DFT results

formula  space group  system  theory  remark  defect formation energy [eV]
TiIrO₄  P4̄2₁m  neutral Ti monovacancy, 24-atom host supercell, chemical potentials taken from the elemental phases  DFT (r2SCAN)  doubtful  11.34
MgAg3  I4/mmm  neutral Ag vacancy (site 2 of 2), 32-atom cell, Ag-rich  DFT (PBEsol)  -  1.01
CeAl₂  Fd3̄m  neutral Ce monovacancy, 24-atom supercell, Al-rich conditions  PET-OMat-S (machine-learned potential)  -  0.71
MoSSe  Pnma  neutral S monovacancy, 24-atom host supercell, chemical potentials taken from the elemental phases  rVV10  -  3.26
SnSi₃Ge₄  Amm2  neutral Sn monovacancy, 32-atom host supercell, chemical potentials taken from the elemental phases  DFT (PBEsol)  doubtful  1.83
InGa₂Al₂N₅  Cm  neutral N monovacancy (next to 4 Al), 30-atom host supercell, chemical potentials taken from the elemental phases  WC  doubtful: it includes the strain energy of another functional's geometry  5.18
2H-MoSe₂  -  neutral interstitial Mo, 24-atom supercell, Se-rich conditions  r²SCAN+rVV10  doubtful: it includes the strain energy of another functional's geometry  5.44
rock-salt ZrN  Fm3̄m  neutral N monovacancy, 54-atom supercell, N-rich conditions  PET-OMat-S (machine-learned potential)  -  3.28
Bi₂O₂Se  I4/mmm  neutral Bi monovacancy, 25-atom host supercell, chemical potentials taken from the elemental phases  PET-OMAD-S (machine-learned potential)  -  4.60
ScF3  Pm-3m  neutral F vacancy, 32-atom cell, Sc-rich  DFT (PBEsol)  -  1.26
Ge  R3̄m  neutral F in an interstitial position, 32-atom supercell at +2% equibiaxial strain parallel to (111), pure elements as reservoirs  DFT (r2SCAN)  doubtful: it includes the strain energy of another functional's geometry  -1.94
antiperovskite Sc₃AlN  -  neutral Al antisite on the N site, 40-atom host supercell, chemical potentials taken from the elemental phases  MACE-MPA-0 (machine-learned potential)  -  9.33
GeSi₉  Cm  neutral Ge antisite on the Si site (site 7 of 9), 30-atom supercell, Si-rich conditions  DFT (LDA)  doubtful: it includes the strain energy of another functional's geometry  -0.14
Cd3Ga2O6  Cm  neutral O vacancy (site 2 of 6), 33-atom cell, from the pure elements  MACE-MPA-0 (machine-learned potential)  -  2.30
CdHgS₂  P4̄m2  neutral Hg monovacancy, 32-atom host supercell, chemical potentials taken from the elemental phases  DFT (r2SCAN)  -  3.00
TiCrN₂  P4/mmm  neutral interstitial N, 32-atom host supercell, chemical potentials taken from the elemental phases  DFT (PBE)  -  3.90
C15 NbCr₂  Fd3̄m  neutral Nb antisite on the Cr site, 24-atom supercell, Cr-rich conditions  TPSS  doubtful: it includes the strain energy of another functional's geometry  0.89
Mo2GaC MAX phase  P63/mmc  neutral Ga vacancy, 32-atom cell, from the pure elements  DFT (LDA)  doubtful: it includes the strain energy of another functional's geometry  2.43
TiCoPd₃Si₁₀  Cm  neutral Pd antisite on the Si site (site 9 of 10), 45-atom host supercell, chemical potentials taken from the elemental phases  MACE-MPA-0 (machine-learned potential)  -  -1.45
Si₄C₃Ge  Amm2  neutral Ge antisite on the C site (site 2 of 2), 32-atom host supercell, chemical potentials taken from the elemental phases  optB86b-vdW  doubtful: it includes the strain energy of another functional's geometry  1.40
AlGaN₂  P4̄m2  neutral N monovacancy (next to 2 Al and 2 Ga), 32-atom host supercell, chemical potentials taken from the elemental phases  r²SCAN+D3(BJ)-ATM  -  5.19
Zr2Co2PSb  R3m  neutral Sb vacancy, 24-atom cell, from the pure elements  DFT (PBE)  -  4.77
BaSrNb₂O₆  P4/mmm  neutral Nb monovacancy, 30-atom host supercell, chemical potentials taken from the elemental phases  DFT (PBE)  doubtful: it includes the strain energy of another functional's geometry  2.38
Si2CGe  Pmm2  neutral Ge interstitial, 32-atom cell, from the pure elements  DFT (LDA)  doubtful: it includes the strain energy of another functional's geometry  0.82
α-Al2O3  R-3c  neutral O interstitial, 40-atom cell, O-rich  LAK  doubtful: it includes the strain energy of another functional's geometry  3.97
Mo₂S₃Se  P3m1  neutral interstitial S, 24-atom host supercell, chemical potentials taken from the elemental phases  PBE+D3(BJ)  doubtful: the cells may differ in a second way, such as a distortion that only some of them made, so their differences needn't come from the stated change  2.62
Ga₅As₃Sb₂  Cm  neutral As monovacancy (site 1 of 3), 30-atom host supercell, chemical potentials taken from the elemental phases  PET-OMat-S (machine-learned potential)  -  2.83
CdZn3S2Se2  P3m1  neutral Cd vacancy, 32-atom cell, from the pure elements  DFT (PBEsol)  doubtful  2.28
AuSn₂  Fm3̄m  neutral Sn monovacancy, 24-atom supercell, Sn-rich conditions  PET-MAD-S 1.6 (machine-learned potential)  -  0.37
SrHfMoO₆  F4̄3m  neutral O monovacancy, 36-atom host supercell, chemical potentials taken from the elemental phases  DFT (PBE)  doubtful  4.24
Ba3SnS5  I4/mcm  neutral S vacancy (6-fold site), 36-atom cell, from the pure elements  DFT (LDA)  doubtful: it includes the strain energy of another functional's geometry  1.37
TaWMoN₃  R3  neutral Mo monovacancy, 24-atom host supercell, chemical potentials taken from the elemental phases  DFT (PBEsol)  -  -1.00